Computed values

SOGGA run on Al3Cu4W (space group #123), (110) slab, 9.7 Å film finished: calculated energy gap = 0.00 eV
r²SCAN+rVV10 run on SO3 (space group #14), P dopant on an O site (site 2 of 3), 1 in 24 finished: calculated largest gap near EF = 1.583 eV, calculated energy gap between occupied and unoccupied states = 1.583 eV